Calculated properties

crystal	space group	method	mean hole mass [mₑ]
Ra3Sn2O5S2	I4/mmm, No. 139	r2SCAN+rVV10, averaged at 300 K	0.96
SiO2	P212121	r2SCAN, averaged at 300 K, over all directions	5.45
HgCdZn2S4	I-42m	r2SCAN, averaged at 300 K, over all directions	0.69
ordered Sn0.5Ge0.5Se	Pmn2_1, No. 31	r2SCAN, averaged at 300 K, over all directions	0.28